Simulation summary

When Cd4SiTe6 [Cc] is calculated with r2SCAN+rVV10, the net magnetization is 0.00 μB per atom. We ran r2SCAN on Ru7Nb3O20 [Pmmn, no. 59] (remark: the magnetic order is undecided) and found that its net magnetization is 0.00 μB per atom. We ran HSEsol on BiInO3 [Pna21] and found that its net magnetization is 0.00 μB per atom. When BeAl2SiN4 [Pc] is calculated with HSE06, the net magnetization is 0.00 μB per atom. When HfPt2CdAs2 [I-42d, no. 122] is calculated with r2SCAN, the net magnetization is 0.00 μB per atom. We ran r2SCAN+rVV10 on HfTeSe [C2/m, no. 12] and found that its net magnetization is 0.00 μB per atom. We ran r2SCAN on Nb2Fe9Ni3P7 [P-6] (remark: the magnetic order is undecided) and found that its net magnetization is 0.34 μB per atom. We ran r2SCAN on RhAu2Al2 [I4/mmm] and found that its net magnetization is 0.00 μB per atom. We ran r2SCAN on TaRu4Al3 [P4/mmm, no. 123] and found that its net magnetization is 0.00 μB per atom. When Nb3C2HS [P-3m1, no. 164] is calculated with r2SCAN, the net magnetization is 0.00 μB per atom. We ran r2SCAN on Ba12SrO6(O2)7 [R-3, no. 148] and found that its net magnetization is 0.00 μB per atom. We ran r2SCAN+rVV10 on Cs5HI4 [P4/m, no. 83] and found that its net magnetization is 0.00 μB per atom. We ran r2SCAN on Na2BaCuGaSi3 [Pmn2_1, no. 31] and found that its net magnetization is 0.00 μB per atom. When K3Al2F9 [P63/m] is calculated with r2SCAN+rVV10, the net magnetization is 0.00 μB per atom. When LiAlAs4 [F222, no. 22] is calculated with r2SCAN+rVV10, the net magnetization is 0.00 μB per atom. We ran r2SCAN on AgAu2Zn2 [C2/m, no. 12] and found that its net magnetization is 0.00 μB per atom. When gallium(II) oxide (GaO) [Aea2, no. 41] is calculated with r2SCAN, the net magnetization is 0.00 μB per atom. When AgCu2TaTe2S2 [Cmm2, no. 35] is calculated with r2SCAN, the net magnetization is 0.00 μB per atom. We ran r2SCAN on Hf5Pb2B8 [C2/m, no. 12] and found that its net magnetization is 0.00 μB per atom. When ScAlV2O6 [R3] is calculated with HSE06, the net magnetization is 0.00 μB per atom. When NaBaB5O9 [P2_1/c, no. 14] is calculated with r2SCAN, the net magnetization is 0.00 μB per atom. When Lu3As5O12 [R3, no. 146] is calculated with HSE06, the net magnetization is 0.00 μB per atom. When plumbic oxide (PbO2) [P6_3mc, no. 186] is calculated with r2SCAN+rVV10, the net magnetization is 0.00 μB per atom. When KLa2Au4 [I4/mmm, no. 139] is calculated with PBEsol, the net magnetization is 0.00 μB per atom. We ran r2SCAN on ZnScAlO4 [R3m, no. 160] and found that its net magnetization is 0.00 μB per atom. We ran r2SCAN on LuMnVO4 [P4122] and found that its net magnetization is 0.43 μB per atom. We ran r2SCAN on SrAgSn3 [I4mm] and found that its net magnetization is 0.00 μB per atom. When K4(SO4)Te [Pmc21] is calculated with HSE06, the net magnetization is 0.00 μB per atom. When UMnPt6 [P4/mmm] is calculated with r2SCAN, the net magnetization is 0.73 μB per atom. We ran r2SCAN+rVV10 on CsK3AcBi3S8 [R-3m, no. 166] and found that its net magnetization is 0.00 μB per atom. We ran r2SCAN+rVV10 on germanium disulphide (GeS2) [R-3m, no. 166] and found that its net magnetization is 0.00 μB per atom. We ran r2SCAN0 on AcSc7In8F48 [P-1, no. 2] and found that its net magnetization is 0.00 μB per atom.